DFT results

According to r²SCAN, H interstitial in amorphous Sn-Zn-O (Sn:Zn = 1:1) (site-averaged, O coordinated to 3 Sn) (remark: a learned potential made the glass; not checked against measurements) has an energy relative to the average O site, charge +1 of 0.22 eV.